Computed values

Compound	Space group	System	Theory	Ionization potential [eV]
ordered Cd₀.₅Zn₀.₅O	Pmn2₁	(100)-oriented surface, 10.2 Å film	PBE+U	5.98
Cd2 Mg1 O6 Zn3	P31m	(101̄0)-oriented surface, 10.2 Å film	r²SCAN	5.86